Calculated properties

Task: estimate the result of a mean-field microkinetic model on RPBE//rev-vdW-DF2 (worse than guessing on published processes) for thermal ALD of ZrSi2 on Si-terminated ZrSi2(021) (axes c < a < b) from Zr(N(CH3)2)3Cp, then SiCl4, then H2 (doses: 10 Pa for 2 s then 100 Pa for 10 s then 100 Pa for 10 s, with 5 s purges) (remark: this model missed its lab check; the model has no sink for the precursor's carbon, so any that stays limits growth; no growth of ZrSi2; that may be false, as this functional puts deposition too far uphill).
Answer: net Si GPC at 400 °C 0.00 atoms/nm² and net Zr GPC at 400 °C 0.00 atoms/nm²

Task: estimate the result of a mean-field microkinetic model on rev-vdW-DF2 (worse than guessing on published processes) for thermal ALD of TiSi2 on Si/Ti-terminated C54-TiSi2(131) (axes a < b < c) from TiF4, then Si2H6 (doses: 10 Pa for 2 s then 100 Pa for 10 s, with 5 s purges) (remark: this model missed its lab check; some by-products' volatility is assumed; whether it grows is reversed if a metal atom can join or leave the film with one halogen; saturation is unsure, as dense layers rebuild the surface; no growth of TiSi2; that may be false, as this functional puts deposition too far uphill).
Answer: net Si GPC at 100 °C 0.00 atoms/nm², net Ti GPC at 100 °C 0.00 atoms/nm², net Si GPC at 200 °C 0.00 atoms/nm², net Ti GPC at 200 °C 0.00 atoms/nm², net Si GPC at 400 °C 0.17 atoms/nm² and net Ti GPC at 400 °C 0.086 atoms/nm²

Task: estimate the result of a mean-field microkinetic model on RPBE//rev-vdW-DF2 (worse than guessing on published processes) for thermal ALD of NiSi on Ni/Si-terminated NiSi(111) from Ni(dmap)2, then Si2H6 (doses: 10 Pa for 2 s then 100 Pa for 10 s, with 5 s purges, dmap: 1-dimethylamino-2-propoxide) (remark: this model missed its lab check; the precursor already loosens a ligand as it lands; the model has no sink for the precursor's carbon, so any that stays limits growth; saturation is unsure, as dense layers rebuild the surface; no growth of NiSi, with solid SiO2 favoured; that may be false, as this functional puts deposition too far uphill; not yet steady).
Answer: net Si GPC at 300 °C 0.026 atoms/nm²

Task: estimate the result of a mean-field microkinetic model on optB88-vdW//rev-vdW-DF2 (worse than guessing on published processes) for thermally activated (plasma-free) ALD of Ti5Si3 on Ti5Si3(0001) exposing both Si and Ti, half-cycles in the order TiF4, SiH3Cl (doses: 10 Pa for 2 s then 100 Pa for 10 s, with 5 s purges) (remark: this model missed its lab check; some by-products' volatility is assumed; self-limited growth, off the film's composition).
Answer: net Si GPC at 300 °C 7.2 atoms/nm² and net Ti GPC at 300 °C 3.6 atoms/nm²